Calculated properties

* BiSbTe3 [P2/m], Au-for-Sb substitution, ordered phase of the alloy: r2SCAN+rVV10 net atomic charge of Au from Bader analysis, defect charge state -2 -0.26 e